According to HSE06 at r2SCAN's lattice, the Ag-S pair (Ag_Zn–S_O) in zinc oxide (net charge 0, approximate point group C3v) has a ⟨d(S–Zn)⟩ over 3 Zn neighbors of the defect S of 2.265 angstrom.